Formula  Symmetry  System  Functional  Remark  Surface energy per unit area [J/m2]
Fe2Co3 (0001) surface  R-3m  12.1 Å film  r²SCAN  -  2.9
Sc6Au5Ag (010) surface  Cmmm  21.5 Å film  HSE  doubtful: it includes the strain energy of another functional's geometry  1.2
IrNiSi  P4/nmm  (001) surface, 11.9 Å film  r²SCAN  -  2.4
Mg2ZnO3 (010) surface  Cmmm  19.1 Å film  HSE  -  0.8
TiCoNi4Al4 (010) surface  Cm  8.1 Å film  EAM (force field)  -  1.2
IrNi3 (110) surface  P4/mmm  11.0 Å film  r²SCAN  -  2.6
CuAl2AsSe2  I-4m2  (100) surface, 9.9 Å film  vdW-DF2  doubtful: it includes the strain energy of another functional's geometry  0.6
RhCo3  P63/mmc  (0001) surface, 6.1 Å film  HSE03  doubtful: it includes the strain energy of another functional's geometry  1.2
MnFe2Ni3  P4/mmm  (101) surface, 7.2 Å film  HSE  doubtful: it includes the strain energy of another functional's geometry  1.9
Au5Ag (10-10) surface  P-62m  4.3 Å film  HSE  doubtful: it includes the strain energy of another functional's geometry  1.0
Rb2MnHgCl6 (10-10) surface  R-3  8.4 Å film  HSE  not the ground state  0.1
In2Ga3As3Sb2 (100) surface  Imm2  8.5 Å film  r²SCAN  -  0.5